DFT results

With r2SCAN+rVV10, we obtain for the (100) surface of Mg4RhNi (I422) (6.2 Å film) (remark: doubtful) a density of states N(E) averaged over approximately E_F ± 0.2 eV of 0.491 states/eV per atom.
Calculations on La6C2BiSb (Fm-3m) with HSE06 hybrid DFT yield a calculated VBM–CBM gap of 0.0 eV.
Calculations on Ag2Zn2Sn (P4/mbm) with DFT-LDA yield a density of states N(E) averaged over approximately E_F ± 0.4 eV of 0.293 states/eV per atom.
Calculations on the (100) surface of GaAlAsSb (Pmm2) (10.5 Å film) with HSE06 hybrid DFT yield a surface formation energy of 0.6 J m⁻².
Calculations on a neutral O vacancy (next to 3 Mg and 1 Zn) in MgZnO2 (P63mc) (32-atom cell, from the pure elements) with SCAN (remark: doubtful: it includes the strain energy of another functional's geometry) yield a formation energy of 6.0 eV.
With HSE06+D3(BJ), we obtain for a gallium atom occupying a platinum lattice site (GaPt) (next to 3 Se and 3 Te) in ordered PtSe1.2Te0.8 (P-3m1) (1-in-20 replacement) a density of states N(E) averaged over approximately E_F ± 0.4 eV of 0.207 states/eV per atom.
Calculations on a neutral aluminum-on-yttrium antisite defect (AlY) in YCuZnAl2 (I4mm) (25-atom supercell, elemental reference states) with MACE-MPA-0 (machine-learned potential) yield a formation energy of 3.0 eV.
With r2SCAN meta-GGA, we obtain for a neutral barium monovacancy (VBa) in Ba3SrPt3 (R-3) (28-atom supercell, elemental reference states) a formation energy of 2.3 eV.